Calculated properties

A neutral vacant hafnium site (Va_Hf) in orthorhombic CaHfO₃ (40-atom cell) was studied in PBEsol, where its total spin magnetic moment of the cell equals 4 μ_B and its maximum site-projected spin moment equals 0.552 μ_B.